Calculated properties

With DFT-r2SCAN, we obtain for SrPt2Al2 (P4/nmm, tetragonal) a hyperbolic bandwidth of 0.00 eV, a chroma in the L*a*b* color space of 8, a CIELAB L* of 85, an a* (redness/greenness) of -2, a CIELAB b* of 8 and a lowest principal plasma energy of 3.54 eV.